Formula, Space group, Theory, Cell volume per atom [Å3/atom]
Hg2As3Cl, "C2/c, monoclinic", r2SCAN+rVV10, 25
MgPtAg2, "P4/mmm, tetragonal", DFT-r2SCAN, 16